{"formula": "Ni6CoPt", "sg": "P-6m2", "xc": "PBEsol", "energy of mixing from Ni3Pt and Ni3Co in the P63/mmc structure [meV/atom]": 14.4, "Poisson's ratio (Hill average)": 0.337, "longitudinal speed of sound in a polycrystal [km/s]": 5.562, "transverse speed of sound in a polycrystal [km/s]": 2.755, "elastic Debye temperature [K]": 412.7}